DFT results

A surface Ir atom (bonded to 9 Ir, and to C of the adsorbate; 1.2 Å below the adsorbate-free surface's top heavy atom; one of 2 alike) beside reacted GaMe3 (split into CH3Ga (on Ir) and 2 × CH3 (on Ir)) on Ir(111), with a quarter layer of O in fcc hollows (2×2) (coverage 0.98 per nm²) was studied in r2SCAN+rVV10 (remark: other products may be lower), where its minimum bond distance r_min(Ir–Ir) equals 2.70 Å, its longest Ir–Ir bond length equals 2.76 Å and its length of the Ir-C bond to the adsorbed species equals 2.11 Å.